Computed values

4H-SiC, Ti-C pair (Ti$_{\mathrm{Si}}$–C$_{\mathrm{i}}$), 4H polytype, charge -2, on the Si site with 4 C at 1.88 to 1.89 Å and the C site with 4 Si at 1.88 to 1.90 Å, atom: Si with 5 C at 1.85 to 1.95 Å, 1.9 Å from the defect
functional: HSE06 ΔSCF on r²SCAN geometries
remark: such values missed their lab check; the frozen core may make Si's shifts 10 to 20% too large
Si 2p binding energy shift with respect to the corresponding site in the pristine bulk: -1.27 eV
Si 2p BE shift referenced to the mean over Si sites in the pristine host: -1.25 eV

SiO$_2$-covered 4H-SiC(11-20), Si atom (bonded to 2 O at 1.64 to 1.77 Å and 2 C at 1.86 to 1.88 Å; 3.2 Å from the defect's centre; 0.7 Å into the 4H-SiC from the interface) at a Si vacancy (charge +2; 0.7 Å into the 4H-SiC from the interface) in a stack
functional: r²SCAN ΔSCF on HSE06 geometries
remark: atoms' shifts narrowly missed their lab check; one small model of the interface; includes a wider rearrangement of the stack; atoms move off their sites; the frozen core made Si's shifts 12% too large in test molecules
Si 2p binding energy minus its average over interior sites of the 4H-SiC without the defect: 2.67 eV

SiO$_2$ on (110)-oriented Si, Si atom (bonded to 1 O at 1.62 Å and 3 Si at 2.33 to 2.34 Å; bonded to the added O; 9.0 Å into the Si from the interface) at interstitial O (charge 0; 7.9 Å into the Si from the interface) in a stack
functional: r²SCAN ΔSCF on HSE06 geometries
remark: atoms' shifts narrowly missed their lab check; one small model of the interface; the frozen core made Si's shifts 12% too large in test molecules
silicon 2p core-electron binding energy relative to its average inside the Si with the defect absent: 0.61 eV

Si$_4$O$_5$N$_2$ on (001)-oriented Si, Si atom (bonded to 1 H at 1.47 Å, 1 N at 1.71 Å and 2 Si at 2.33 to 2.35 Å; bonded to the added H; 1.2 Å into the Si from the interface) at interstitial H (charge 0; spin moment 1 μB; at the interface) in a stack
functional: PBEsol ΔSCF on HSE06 geometries
remark: atoms' shifts narrowly missed their lab check; one small model of the interface; the mean of any spin-split line; atoms move off their sites; the frozen core made Si's shifts 12% too large in test molecules
Si 2p core-level shift relative to the same atom in the defect-free structure: -0.91 eV